Simulation summary

DFT (r2SCAN) predicts that tin(IV) fluoride (I4_1/a, No. 88) has an elastic tensor component C11 of 107 GPa, an elastic tensor component C12 of 23.6 GPa, an elastic tensor component C13 of 54.7 GPa, an elastic tensor component C33 of 181 GPa, an elastic tensor component C44 of 33.0 GPa and an elastic tensor component C66 of 10.8 GPa.
r²SCAN+rVV10 predicts that C10H6Br6HgN2 (C2/m, No. 12) has an elastic tensor component C44 of 1.7 GPa, an elastic tensor component C55 of 5.4 GPa, an elastic tensor component C66 of 7.7 GPa, an elastic tensor component C15 of -1.8 GPa, an elastic tensor component C25 of 0.9 GPa and an elastic tensor component C35 of -1.6 GPa.
r²SCAN+rVV10 predicts that AgSc5Te8 (F-43m, No. 216) has an elastic tensor component C11 of 63.0 GPa, an elastic tensor component C12 of 45.9 GPa and an elastic tensor component C44 of 17.6 GPa.
DFT (r2SCAN) gives Sm3(BO3)S3 (P-1) an elastic tensor component C44 of 47.1 GPa, an elastic tensor component C55 of 53.2 GPa, an elastic tensor component C66 of 46.9 GPa, an elastic tensor component C14 of -3.3 GPa, an elastic tensor component C15 of 9.7 GPa and an elastic tensor component C16 of 2.5 GPa.
r²SCAN+rVV10 gives TlBiO2 (C2/c, No. 15) an elastic tensor component C44 of 15.6 GPa, an elastic tensor component C55 of 45.9 GPa, an elastic tensor component C66 of 16.1 GPa, an elastic tensor component C15 of -7.1 GPa, an elastic tensor component C25 of -0.1 GPa and an elastic tensor component C35 of -14.6 GPa.
DFT (r2SCAN) predicts that Zn5Al (Amm2, No. 38) has an elastic tensor component C44 of 25.5 GPa, an elastic tensor component C55 of 13.0 GPa and an elastic tensor component C66 of 6.7 GPa.
DFT (r2SCAN) predicts that La3RhCu2In3 (P-62m, No. 189) has an elastic tensor component C11 of 88.2 GPa, an elastic tensor component C12 of 45.4 GPa, an elastic tensor component C13 of 70.2 GPa, an elastic tensor component C33 of 94.4 GPa and an elastic tensor component C44 of 36.6 GPa.
DFT (r2SCAN) predicts that Ca2RuH6 (Fm-3m, No. 225) has an elastic tensor component C11 of 132 GPa, an elastic tensor component C12 of 25.8 GPa and an elastic tensor component C44 of 40.2 GPa.
r²SCAN+U gives MnAuO3 (P2_1/m, No. 11) an elastic tensor component C46 of 7.6 GPa.
DFT (r2SCAN) gives MnPS (P2_1/c, No. 14) an elastic tensor component C46 of -10.5 GPa.
r²SCAN+U+rVV10 predicts that K2Mo2O5(C2O4)2·2H2O (P2_1/c, No. 14) has an elastic tensor component C44 of 11.8 GPa, an elastic tensor component C55 of 15.2 GPa, an elastic tensor component C66 of 20.1 GPa, an elastic tensor component C15 of 9.6 GPa, an elastic tensor component C25 of -3.1 GPa and an elastic tensor component C35 of 7.5 GPa.
DFT (r2SCAN) gives Mg2Au6Sn (C2/m) (remark: elastically unstable) an elastic tensor component C11 of 160 GPa, an elastic tensor component C12 of 74.9 GPa, an elastic tensor component C13 of 101 GPa, an elastic tensor component C22 of 157 GPa, an elastic tensor component C23 of 84.1 GPa and an elastic tensor component C33 of 136 GPa.